{"compound": "ScNbGe (scandium niobium germanide)", "space_group": "P4/nmm", "method": "DFT (r2SCAN)", "mean atomic volume [Å^3/atom]": 19.0}
{"compound": "LiPd2Sn intermetallic", "space_group": "Fm-3m", "method": "DFT (r2SCAN)", "heat of formation [eV/atom]": -0.64}
{"compound": "PtTiF6", "space_group": "R-3", "method": "DFT (r2SCAN)", "density [g/cc]": 5.42, "cohesion energy [eV/atom]": 4.57}
{"compound": "magnesium hexafluorosilicate (MgSiF6)", "space_group": "Fm-3m", "method": "hybrid DFT (HSE06)", "computed smallest direct band-gap energy Eg,dir [eV]": 10.04}
{"compound": "LiTaIrGa intermetallic", "space_group": "F-43m", "method": "hybrid DFT (HSE06)", "computed bandgap [eV]": 1.45}
{"compound": "NiFeF6 (nickel iron fluoride)", "space_group": "P-1", "method": "r2SCAN+U", "remark": "the magnetic order is undecided", "magnetization M [μ_B/atom]": 0.12}
{"compound": "ilmenite-type CuVO3", "space_group": "R-3", "method": "DFT-PBE", "computed bandgap [eV]": 0.68}
{"compound": "Sc4NiPt intermetallic", "space_group": "P21/m", "method": "DFT (r2SCAN)", "mean atomic volume [Å^3/atom]": 19.5}